tetrahedrite Cu12Sb4S13 by RPBE -> cell length a 10.545 angstrom; vs measured: a = 10.327 Å (tetrahedrite, 298 K, X-ray diffraction)
orthorhombic lanthanum indate, r2SCAN-optimized structure by HSE06 -> calculated Eg 4.30 eV
Heusler AlHfNi2 [Fm-3m] by optB86b-vdW -> spin magnetic moment of Ni 0.00 μB
monoclinic GdK3F6 [P2_1/c] by vdW-DF-cx -> calculated Eg 4.61 eV